Computed values

## amorphous InGaZnO4 of low density (4.75 g/cm³), O atom (bonded to 1 Ga and 3 Zn; 2.97 Å from the defect) at an O vacancy (charge +2; the missing O was bonded to 1 In, 1 Ga and 1 Zn; nearest metals In at 2.3 Å, Zn at 2.4 Å, Ga at 2.7 Å, Zn at 2.9 Å and Zn at 3.5 Å)
r2SCAN results
remark: such values missed their lab check; a learned potential made the glass; includes a lasting rearrangement of the glass
¹⁷O C_Q: -1.66 MHz
EFG tensor asymmetry: 0.25

## amorphous SiO2 surface with 4.1 OH nm⁻², etch step (*O)2SiF2 + HCl(g) → (*O)SiClF2 + *OH (HCl breaking the Si-O back bond), at a site where one Si atom starts bonded to F at 1.58, F at 1.58, O at 1.59, O at 1.61 Å, 1.45 nm² cell
r²SCAN+rVV10 results
remark: one patch of a glass that a learned potential made; one site of one small amorphous model; the reference surface relaxed to a lower form; the surface is metastable, as it has a lower form
ΔZPE of activation from the adsorbed state: 0.02 eV
ZPE correction to ETS (referenced to separated reactants): 0.07 eV
zero-point energy contribution to the adsorption energy prior to reaction: 0.05 eV
zero-point energy correction to the reaction energy, from separated reactants to product: 0.12 eV

## hydroxylated monoclinic HfO2(001), with 7.6 bridging OH per nm², after replacing 0.9 OH per nm² by Cl, reaction OH(surface) + HCl(g) → Cl(surface) + H2O(g), 1.05 nm² cell
RPBE//r²SCAN+rVV10 results
remark: not checked against measurements
coverage-averaged reaction energy, 0 → this coverage: 0.12 eV

## Ru(CH3)Cl3/Ru(0001)
RPBE//rev-vdW-DF2 results
remark: the same calculation in rev-vdW-DF2 missed its lab check
energy of formation from Ru(s), CH4(g), HCl(g) and H2(g): -0.57 eV